MnAl₂GeO₆ in R3; DFT (PBEsol); volume per atom 9.4 A^3/atom